W2MoVS8 (Pmm2), +0.75% biaxial strain in the (010) plane
functional: r2SCAN meta-GGA
electronic DOS in a window of about ±0.4 eV centered on the Fermi energy: 0.221 states/eV per atom

ordered W0.5Mo0.5Te2 (Pm, #6)
functional: PBE+D3(BJ)
electronic DOS in a window of about ±0.4 eV centered on the Fermi energy: 0.335 states/eV per atom